Computed values

Within PBEsol, antipolar orthorhombic (Pbca) HfO₂ doped with 3.12 cat.% Ba, charge-compensated by oxygen vacancies on 1.56% of the O sites (clamped to the polar phase's (001) plane at 0% biaxial strain, in its own lowest orientation, one quasi-random Hf31BaO63 cell) (remark: not checked against measurements) is found to have a relative energy with respect to the ferroelectric Pca2_1 film of -16.2 meV per formula unit.
antipolar orthorhombic (Pbca) ZrO₂ doped with 3.12 cat.% Mg, charge-compensated by oxygen vacancies on 1.56% of the O sites (clamped to the polar phase's (111) plane at +3% biaxial strain, in its own lowest orientation, one quasi-random Zr31MgO63 cell) was studied in r²SCAN (remark: not checked against measurements; the polar phase is strongly distorted), where its relative energy with respect to the ferroelectric Pca2_1 film equals 17.0 meV per formula unit.
P21/c ZrO₂ with 6.25% of the cations replaced by Y, charge-balanced by O vacancies at 1.56% site concentration (clamped to the polar phase's (001) plane at 0% biaxial strain, in its own lowest orientation, one quasi-random Zr30Y2O63 cell) was studied in PBEsol (remark: not checked against measurements), where its relative energy with respect to the ferroelectric Pca2_1 film equals -35.6 meV per formula unit.
Sc-substituted polar orthorhombic Hf₀.₅Zr₀.₅O₂ with Sc on 6.25% of cation sites and 1.56% of the O sites vacant to compensate it (clamped to the polar phase's (001) plane at 0% biaxial strain, in its own lowest orientation, one quasi-random Hf15Zr15Sc2O63 cell) was studied in r²SCAN (remark: not checked against measurements), where its relative energy with respect to the ferroelectric Pca2_1 film equals 0.0 meV per formula unit.
Sr-substituted polar orthorhombic HfO₂ with Sr on 3.12% of cation sites and 1.56% of the O sites vacant to compensate it (clamped to the polar phase's (111) plane at -2% biaxial strain, in its own lowest orientation, one quasi-random Hf31SrO63 cell) was studied in HSE06 on r2SCAN+rVV10 geometries (remark: not checked against measurements), where its relative energy with respect to the ferroelectric Pca2_1 film equals 0.0 meV per formula unit.
tetragonal (P42/nmc) ZrO2 with Ge on 6.25% of the cation sites (clamped to the polar phase's (001) plane at 0% biaxial strain, in its own lowest orientation, one quasi-random Zr30Ge2O64 cell) was studied in r2SCAN+rVV10 (remark: this method missed its lab check), where its relative energy with respect to the ferroelectric Pca2_1 film equals -11.5 meV per formula unit.
Within HSE06 on r2SCAN+rVV10 geometries, Ce-substituted Hf₀.₅Zr₀.₅O₂ (monoclinic, P21/c) with a Ce cation fraction of 6.25% (clamped to the polar phase's (001) plane at -2% biaxial strain, in its own lowest orientation, one quasi-random Hf15Zr15Ce2O64 cell) (remark: not checked against measurements) is found to have a relative energy with respect to the ferroelectric Pca2_1 film of -38.2 meV per formula unit.
t-Hf₀.₅Zr₀.₅O₂ (P42/nmc) (clamped to the polar phase's (001) plane at -3% biaxial strain, in its own lowest orientation, one quasi-random Hf16Zr16O64 cell) was studied in r²SCAN (remark: the same calculation in r2SCAN+rVV10 missed its lab check), where its relative energy with respect to the ferroelectric Pca2_1 film equals 20.0 meV per formula unit.